Simulation summary

Q: What does r2SCAN+rVV10 give for the (101) surface of MgZnSe2 (space group I-42d, #122) (outermost layer a half layer of Se, subsurface Mg)?
A: The specific surface energy is 0.8 J m-2.

Task: estimate the DFT-r2SCAN result for the (10-11) surface of La2Si3O9 (space group P63/m, #176) (outermost layer SiO, subsurface O).
Answer: specific surface energy 1.1 J m-2

Task: estimate the DFT-r2SCAN result for the (001) surface of NiGa5 (space group I4/mcm, #140) (outermost layer a half layer of Ga, subsurface 2 Ga).
Answer: specific surface energy 0.9 J m-2

Q: What does DFT-r2SCAN give for the (001) surface of Na2Te2O5 (space group C2/c) (ending in O over Te, Na, 2 O, O, Te, Na, 2 O, Na, Te, O, 2 O, Na, Te, O and TeO)?
A: The specific surface energy is 0.3 J m-2.